DFT results

intermetallic Mg3ZrRh4 (space group #123) was studied in r2SCAN, where its theoretical density equals 7.754 g/cc, its nearest-neighbor distance averaged over all atoms equals 2.712 Å, its unit cell dimension a equals 4.431 Å, its unit-cell parameter c equals 6.281 Å and its Zr-site bond length averaged over the 8 nearest neighbours equals 2.723 Å. Within PET-OMat-S (machine-learned potential), intermetallic V3Cu (space group #65) (under 10 GPa pressure) is found to have a softest optical mode frequency at q = 0 (negative if unstable) of 97.15 cm⁻¹. LiH3SO (space group #12) was studied in r²SCAN+D3(BJ), where its average volume per atom equals 11.2 Å3/atom. C6Br4O6Ru2 (space group C2/m) was studied in r²SCAN+D3(BJ), where its unit cell dimension a equals 10.58 Å, its b lattice parameter equals 7.394 Å, its unit-cell parameter c equals 9.290 Å, its theoretical density equals 3.299 g/cc, its nearest-neighbor distance averaged over all atoms equals 1.539 Å and its conventional unit cell angle β equals 107.2 deg. gold cobalt phosphide (AuCoP) (space group #216) was studied in r2SCAN, where its net spin moment equals 0.53 μB/atom. Within BEEF-vdW, intermetallic RuAg3 (space group #187) (with the lattice vectors of RuRh3) (remark: doubtful) is found to have a net spin moment of 0.19 μB/atom. Within BLYP, intermetallic CaCu4In (space group #216) (remark: without LO-TO splitting) is found to have a highest-frequency Γ mode without LO–TO splitting of 232 cm⁻¹. Within LDA, thallium magnesium indium chloride (TlMgInCl6) (space group #149) is found to have a formation energy of -1.51 eV atom⁻¹. Within PBEsol, SnSSe (space group #109) (uniaxial strain ∥ [110]: +1.5%) is found to have an average volume per atom of 24.9 Å3/atom. 1T-HfS2 (space group #164) (ε_biax = +0.75% in the (0001) plane) was studied in QSGW, where its calculated VBM–CBM gap equals 2.31 eV. When HfS2 (P-3m1) is measured, the band gap is 1.96 eV (n-type). chalcopyrite SnMgP2 was studied in r2SCAN, where its C44 equals 41.98 GPa, its highest Γ-point phonon frequency of the simulation cell equals 365.6 cm⁻¹, its Poisson's ratio (Voigt–Reuss–Hill average) equals 0.296, its polycrystalline longitudinal sound velocity equals 5.499 km s⁻¹, its transverse wave speed c_T in a polycrystalline solid equals 2.958 km s⁻¹ and its Θ_D (elastic) equals 336.5 K. cubic ZrCaF6 was studied in HSE06, where its average volume per atom equals 19.5 Å3/atom. Within PET-OMat-S (machine-learned potential), MnFe2Ni3 (space group P2/m) is found to have a formation energy of -0.04 eV atom⁻¹. Within WC, intermetallic Ta2Ni2Sn (space group #65) is found to have an average DOS within approximately ±0.2 eV of the Fermi level of 0.667 states/eV per atom. Within HSE06, intermetallic HfRhNiCu (space group #47) (ε_biax = +0.8% in the (001) plane) is found to have a softest optical mode frequency at q = 0 (negative if unstable) of 124.7 cm⁻¹. ZnLi2GeTe2Se2 (space group #1) was studied in r2SCAN, where its average volume per atom equals 26.5 Å3/atom.